Simulation summary

| compound | space group | system | method | result |
|---|---|---|---|---|
| TiSiC<sub>2</sub> | P6<sub>3</sub>mc, hexagonal | at a pressure of 10 GPa | r2SCAN | lowest q = 0 optical phonon frequency ν<sub>opt</sub> (minus sign if imaginary) 103.7 cm^-1; average κ<sub>L</sub> at 300 K 86.37 W m-1 K-1; κ<sub>L</sub> perpendicular to c at 300 K 103.2 W m-1 K-1; phonon thermal conductivity along the c-axis at 300 K 52.60 W m-1 K-1; Tr(κ<sub>L</sub>)/3 at 300 K with zero isotopic mass variance 92.44 W m-1 K-1 |
| LiGeAs | R-3m, rhombohedral | - | rVV10 | lowest q = 0 optical phonon frequency ν<sub>opt</sub> (minus sign if imaginary) 51.83 cm^-1 |
| TiRhCuPb | F-43m | - | r2SCAN | lowest q = 0 optical phonon frequency ν<sub>opt</sub> (minus sign if imaginary) 98.44 cm^-1 |
| AlCuCsF<sub>6</sub> | C2, monoclinic | - | SevenNet-0 (machine-learned potential) | lowest q = 0 optical phonon frequency ν<sub>opt</sub> (minus sign if imaginary) 54.58 cm^-1 |
| Zn<sub>3</sub>CdSTe<sub>3</sub> | R3m, rhombohedral | - | PET-MAD-S 1.6 (machine-learned potential) | lowest q = 0 optical phonon frequency ν<sub>opt</sub> (minus sign if imaginary) 52.22 cm^-1 |
| In<sub>2</sub>AsBi | I-42d, tetragonal | - | PET-MAD-S 1.6 (machine-learned potential) | lowest q = 0 optical phonon frequency ν<sub>opt</sub> (minus sign if imaginary) 36.70 cm^-1 |
| Pd5Al7 | I4mm | - | SevenNet-l3i5 (machine-learned potential) | lowest q = 0 optical phonon frequency ν<sub>opt</sub> (minus sign if imaginary) 58.26 cm^-1 |
| ZnAg<sub>2</sub>SiS<sub>4</sub> | Pmn2<sub>1</sub>, orthorhombic | ε<sub>biax</sub> = -1% in the (001) plane | PBEsol | lowest q = 0 optical phonon frequency ν<sub>opt</sub> (minus sign if imaginary) 36.04 cm^-1; ε<sub>∞</sub> (isotropic average) 6.865; static refractive index n(0) averaged over directions 2.620 |